W at the Hf position in monoclinic HfO₂ (charge 0, spin 1, about C1 symmetry, nucleus: W with 7 O at 2.02 to 2.19 Å, part of the defect and with the most spin) was studied in DFT-HSE06 (remark: transition-metal guests' couplings missed their lab check; much of the isotropic part may be the PAW potential's error; the PAW potential made test molecules' isotropic parts too large; the orbital term is left out, and may be large; the isotropic part lacks core polarization; in a test radical the isotropic part was over 25% off the all-electron value), where its ¹⁸³W isotropic hyperfine coupling constant equals -179 MHz.